Computed values

Compound & Space group & Case & Functional & Remark & Result \\
\hline
MgZn$_2$O$_3$ & Cm & point defect Y$_{Mg}$, 1 in every 6 substituted & PBE & doubtful: it includes the strain energy of another functional's geometry & substitutional energy -1.19 eV \\
(10$\bar{1}$0) AuCuSn$_2$ surface & P$\bar{3}$m1 & 14.7 Å thick & PBEsol & - & theoretical band-gap energy 0.00 eV \\
GaAl4As3Sb2 & Cm & Sn substituting for Al (site 4 of 4), 1 in 12 & HSE06 & doubtful & cell spin magnetic moment 0.500 μ_B; largest local magnetic moment (spin contribution) 0.070 μ_B \\
GeCrTe$_3$ & - & point defect Ga$_{Cr}$ in a sheet, 1 in every 6 substituted & PBEsol & - & E$_{vac}$ − E$_{CBM}$ 4.79 eV \\
GeSi$_5$ & I$\bar{4}$m2 & point defect P$_{Si}$ (site 1 of 3), 1 in every 25 substituted & PBEsol & doubtful: the k-points may have missed a band edge, or a crossing of bands & theoretical largest energy gap near the Fermi level 0.482 eV \\
MgZnSe$_2$ & R3m & - & PBE+D3 & without LO-TO splitting & highest-frequency Γ mode without LO–TO splitting 313 cm-1 \\
Ir3RuSe8 & R-3 & - & MACE-MPA-0 (machine-learned potential) & - & heat of formation -0.36 eV atom⁻¹ \\
LiPt$_7$ & Fm$\bar{3}$m & point defect Ag$_{Pt}$ (next to 2 Li and 10 Pt), 1 in every 28 substituted & LDA & doubtful: it includes the strain energy of another functional's geometry & substitutional energy 0.57 eV \\